Simulation summary

crystal, space group, case, theory, result
cristobalite SiO2, "P4_12_12, no. 92", "(100) slab, film 5.0 angstroms in thickness", PBEsol, mean NN distance 1.641 Å; slab thickness between the outermost nuclei 2.164 Å; minimum interatomic distance 1.628 Å
triclinic ordered Si0.375Ge0.625, "P1, no. 1", -, Tersoff (force field), ΔH_mix from the Ia-3 end members Si and Ge 8.175 meV per atom
trigonal ordered Ga0.5Al0.5P, "P3m1, no. 156", "neutral interstitial H, 36-atom host supercell, chemical potentials taken from the elemental phases", SevenNet-0 (machine-learned potential), defect formation energy 0.63 eV
trigonal HfSSe, "P-3m1, no. 164", "atomically thin sheet, 1-layer", PBE+D3(BJ), EA 4.98 eV
rhombohedral Mn2NH, "R-3m, no. 166", "neutral H vacancy defect, supercell size: 28 atoms", PBEsol, DOS near E_F (about ±0.4 eV) 0.599 states/eV per atom; spin polarization ratio near the Fermi energy -5.49 %; net magnetic moment of the simulation cell (spin only) 25.76 μB; largest local magnetic moment (spin contribution) 1.912 μB
tetragonal CoNi2Cu2, "I4/mmm, no. 139", -, EAM (force field), Voigt–Reuss–Hill shear modulus 72.59 GPa; Young's modulus (Voigt–Reuss–Hill average) 188.3 GPa; stiffness matrix element C11 279.1 GPa; stiffness matrix element C12 61.83 GPa; stiffness matrix element C13 125.8 GPa; stiffness matrix element C33 205.1 GPa
monoclinic CaV2O6, "C2/m, no. 12", "(110) slab, film 6.9 angstroms in thickness", r²SCAN, EA 4.65 eV
monoclinic Li2Ga2TaVS8, "C2/m, no. 12", -, PBE, net magnetic moment μ 0.14 μB/atom
hcp Pd, P63/mmc, "(10-10) surface, 14.1 Å film", r²SCAN, DOS near E_F (about ±0.2 eV) 1.955 states/eV per atom
orthorhombic TiGaSb, "Fdd2, no. 43", "(100) slab, film 6.6 angstroms in thickness", PBEsol, WF 4.15 eV
trigonal ordered Si0.5Ge0.5, "P3m1, no. 156", "(11-20) slab, hydrogen-terminated film, 7.9 Å thick", HSE06@PBE, computed direct band gap 1.822 eV
orthorhombic ZnGeN2, Pna21, "(100) surface, 10.9 Å film", PBEsol, VBM depth below vacuum 5.58 eV